With DD-r2SCAN, we obtain for substitutional F on the O site next to substitutional Nb on the Hf site in monoclinic HfO$_2$ in P2$_1$/c, No. 14 (in its lowest form at each charge) (remark: the pair may not be bound; not checked against measurements) a ΔV$_{rel}$ (q = +2, E$_F$ = E$_V$) of -4.3 Å^3, a defect relaxation volume in charge state +2 at E$_F$ = E$_{CBM}$ of -1.8 Å^3, a dE_f/dε_∥ ((001) biaxial strain, tension positive, charge state +2, E$_F$ = E$_{VBM}$) of 112 meV/% and a strain derivative of the defect formation energy under uniaxial tension along [100], charge state +2, Fermi level at the VBM of 104 meV/%.

With DFT-r2SCAN, we obtain for Ir on Ga's site in β-Ga2O3 in C2/m (in its lowest form at each charge) (remark: not checked against measurements) a ΔV$_{rel}$ (q = +2, E$_F$ = E$_V$) of 3.2 Å^3 and a defect relaxation volume in charge state +2 at E$_F$ = E$_{CBM}$ of 17.6 Å^3.

With DFT-HSE06, we obtain for substitutional Ga on the Al site next to substitutional Si on the Al site in alpha-Al$_2$O$_3$ (in its lowest form at each charge) (remark: not checked against measurements) a ΔV$_{rel}$ (q = -1, E$_F$ = E$_V$) of 11.4 Å^3, a defect relaxation volume in charge state -1 at E$_F$ = E$_{CBM}$ of 3.2 Å^3, a dE_f/dε_∥ ((001) biaxial strain, tension positive, charge state -1, E$_F$ = E$_{VBM}$) of -443 meV/% and a strain derivative of the defect formation energy under uniaxial tension along [100], charge state -1, Fermi level at the VBM of -155 meV/%.

Calculations on the In interstitial in c-BN (in the lowest form on its migration path) with DFT-HSE06 (remark: not checked against measurements) yield a ΔV$_{rel}$ (q = +1, E$_F$ = E$_V$) of 26.3 Å^3 and a defect relaxation volume in charge state +1 at E$_F$ = E$_{CBM}$ of 26.9 Å^3.